Simulation summary

Crystal & Space group & System & Functional & Remark & Result \\
\hline
cubic Ni₃Si & Pm3̄m, No. 221 & Bi-for-Ni substitution (Bi_{Ni}), chemical-potential range limited by precipitation of the pure elements or by vacancies forming spontaneously, without other compounds as competing phases & optB86b-vdW on r2SCAN geometries & not checked against measurements & solution energy (Ni-rich, Bi from bulk Bi) 3.92 eV; solution energy (Si-rich, Bi from bulk Bi) 3.32 eV \\
cubic HfC & Fm3̄m, No. 225 & Ti hopping between interstitial positions & PBEsol on r2SCAN geometries & not checked against measurements & migration barrier (in all three dimensions) 1.68 eV; solution energy at the highest saddle (against bulk Ti) 8.97 eV \\
GaF3(01-12) at its fivefold site & - & reaction Ga* + 3 F* + 3 CF3COOH(g) → Ga vacancy + Ga(CF3COO)3(g) + 3 HF(g) at a top Ga atom (originally bonded to 5 F), 2.01 nm² cell & r2SCAN+rVV10 & this method missed its lab check on which materials etch & overall reaction energy per atom removed 4.20 eV \\
the reaction Al(iPr-amd)(C2H5)* → Al(iPr-amd)* + C2H5* on Al/Cu-terminated θ-CuAl2(101) & - & iPr-amd: N,N'-diisopropylacetamidinate & r2SCAN+rVV10//rev-vdW-DF2 & the same calculation in rev-vdW-DF2 missed its lab check & activation barrier from the adsorbed reactant 0.93 eV \\